{"compound": "La5GdO8", "space_group": "P3m1", "method": "HSE06 hybrid DFT", "calculated E_gap [eV]": 1.16}
{"compound": "BaSrYNbO6", "space_group": "F-43m", "method": "HSE06 hybrid DFT", "calculated E_gap [eV]": 4.51}
{"compound": "Au2GeMoO6", "space_group": "P-4", "method": "r2SCAN meta-GGA", "calculated E_gap [eV]": 0.00}
{"compound": "CaBiO(PO4)", "space_group": "P-1", "method": "HSE06 hybrid DFT", "calculated E_gap [eV]": 4.79}
{"compound": "Mo5N4", "space_group": "P-31m", "method": "r2SCAN meta-GGA", "calculated E_gap [eV]": 0.00}
{"compound": "HgCdSi2P4", "space_group": "I-4", "method": "HSE06 hybrid DFT", "calculated E_gap [eV]": 2.02}
{"compound": "La3Hf4N3", "space_group": "R3", "method": "r2SCAN meta-GGA", "calculated E_gap [eV]": 0.00}
{"compound": "ScGaSb2", "space_group": "P3m1", "method": "r2SCAN+rVV10", "calculated E_gap [eV]": 0.00}
{"compound": "VMn6C3", "space_group": "P63mc", "method": "r2SCAN meta-GGA", "calculated E_gap [eV]": 0.00}
{"compound": "Co2ZnB", "space_group": "P-6m2", "method": "r2SCAN meta-GGA", "calculated E_gap [eV]": 0.00}
{"compound": "YAl3N4", "space_group": "Pca21", "method": "r2SCAN meta-GGA", "calculated E_gap [eV]": 1.31}
{"compound": "Al2GeTe", "space_group": "I-42d", "method": "HSE06 hybrid DFT", "calculated E_gap [eV]": 1.61}
{"compound": "Rb4MoS5", "space_group": "P21", "system": "start: HSE06", "method": "GW (G0W0@HSE06)", "calculated E_gap [eV]": 1.91}
{"compound": "BaYCuO3", "space_group": "C2/m", "method": "r2SCAN meta-GGA", "calculated E_gap [eV]": 2.51}
{"compound": "ScRh3Ge", "space_group": "P4/nmm", "method": "r2SCAN meta-GGA", "calculated E_gap [eV]": 0.00}
{"compound": "Pd5Hg3Cd5S3", "space_group": "Pmmm", "method": "r2SCAN+rVV10", "calculated E_gap [eV]": 0.00}
{"compound": "Li2HfO3 (lithium hafnate)", "space_group": "C2/c", "method": "HSE06 hybrid DFT", "calculated E_gap [eV]": 6.02}
{"compound": "Zr3O4NF", "space_group": "Amm2", "method": "HSE06 hybrid DFT", "calculated E_gap [eV]": 3.32}
{"compound": "BaGdYSiTe2", "space_group": "P3m1", "method": "r2SCAN meta-GGA", "calculated E_gap [eV]": 0.00}
{"compound": "YMgZrN3", "space_group": "Cmcm", "method": "HSE06 hybrid DFT", "calculated E_gap [eV]": 1.75}
{"compound": "NaMnP", "space_group": "R-3m", "method": "HSE06 hybrid DFT", "calculated E_gap [eV]": 1.30}
{"compound": "YGe2N3", "space_group": "Cmce", "method": "r2SCAN meta-GGA", "calculated E_gap [eV]": 1.99}
{"compound": "Hf2S5", "space_group": "P42/nmc", "method": "r2SCAN+rVV10", "calculated E_gap [eV]": 0.00}
{"compound": "Al2C", "space_group": "I41/amd", "method": "r2SCAN meta-GGA", "calculated E_gap [eV]": 0.00}